Calculated properties

compound & space group & case & theory & volume [Å³/atom] \\
\hline
Al3AsSb2 & I-4m2 & -1.5% uniaxial strain along [001] & PBEsol+D3(BJ) & 26 \\